Computed values

bare monoclinic HfO2(001), surface Hf atom (bonded to 4 O and 2 H; 0.9 Å below the adsorbate-free surface's top heavy atom) beside reacted SiH3(NiPr2) (split into C6H16NSi (on Hf and O) and H (on Hf)), coverage 0.95 per nm² by PBEsol ΔSCF on r2SCAN+rVV10 geometries (remark: its lab check passed, but had no case like this; the surface is metastable, as it has a lower form; its calibration, in a metal, may not carry over; other products may be lower; less sure for a transition metal in a compound) => Hf 4f7/2 binding energy (referenced to the vacuum level of the adsorbate-free surface, calibrated to one measured line) 21.63 eV